TaVO5 in P4/n
functional: r2SCAN meta-GGA
Pugh's ductility index (B/G): 0.93
speed of sound (longitudinal): 4.74 km s⁻¹
transverse wave speed cT: 3.15 km s⁻¹
Debye-averaged speed of sound: 3.44 km s⁻¹
θ_Debye: 436 K
κph,min: 1.1 W m-1 K-1